| compound | symmetry | case | method | result |
|---|---|---|---|---|
| CuPt-ordered In2AsSb | R3m | -0.8% biaxial strain in the (11-20) plane | PET-OMat-S (machine-learned potential) | strain energy per atom 1.109 meV per atom; mean biaxial stress (tension positive) -0.670 GPa |
| trigonal ordered Mg0.25Zn0.75O | P3m1 | (0001) biaxial strain, ε = +2.4% | r2SCAN+D3(BJ)-ATM | strain energy per atom 8.496 meV per atom; mean biaxial stress (tension positive) 4.698 GPa |
| monoclinic ordered MoS0.75Te1.25 | Cm | [100] axis strained uniaxially by -2.25% | rev-vdW-DF2 | strain energy per atom 1.936 meV per atom; uniaxial stress (+ tensile, − compressive) -1.221 GPa |
| TiSiO4 | Cmmm | -2.25% biaxial strain in the (010) plane, other dimensions held | GGA-PBE | strain energy per atom 23.05 meV per atom; mean biaxial stress (tension positive) -18.53 GPa |